First-principles data

According to DFT (PBEsol), a V_Pb⁰ center in InPb₂I₅ (Fmmm) (32-atom cell, from the pure elements) has a defect formation enthalpy ΔH_f of 2.72 eV.